First-principles data

compound; space group; system; functional; result
CrPd14Ag; P4/mmm; Va_Pd^{0} defect (site 1 of 5), calculated in a cell of 32 atoms; SCAN+rVV10; "N(E) within ~0.4 eV of E_F 1.139 states/eV per atom; spin polarization ratio near the Fermi energy 31.13 %; largest local spin magnetic moment μ_spin 3.369 μ_B"
Sr4Sn2SbP3; Cm; -; HSE06; E_f -0.8 eV per atom
AgHgSI; P212121; -; HSE06; "calculated maximum bandgap in the neighbourhood of the Fermi energy 2.552 eV; calculated electronic gap between occupied and empty levels 2.552 eV"
Ga2Al4As5Sb; R3; Cd substituting for Al (next to 4 As), 1 in 16; r2SCAN; "lattice parameter a 7.048 angstrom; cell length c 20.11 angstrom; average distance from the dopant site to its 4 nearest neighbors 2.631 angstrom; volume change per atom 0.804 %"